{"compound": "α-aluminum(III) oxide", "space_group": "#167", "system": "Si_Al-Ca_Al, q = -1, S = 1/2, approximately C1 symmetry", "method": "DD-PBE0 on HSE06 geometries", "remark": "this charge is never the stable one", "net spin on all the Al atoms [electrons]": 0.03, "net spin on all the Ca atoms [electrons]": 0.00, "net spin on all the O atoms [electrons]": 0.45, "net spin on all the Si atoms [electrons]": 0.52}
{"compound": "wurtzite aluminium nitride", "system": "Zr_Al-Y_Al, defect charge -1, total spin 1, approximate point group Cs", "method": "DD-PBE0 on HSE06 geometries", "remark": "sensitive to the k-mesh", "net spin on all the Al atoms [electrons]": 0.31, "net spin on all the N atoms [electrons]": 0.45, "net spin on all the Y atoms [electrons]": 0.34, "net spin on all the Zr atoms [electrons]": 0.91}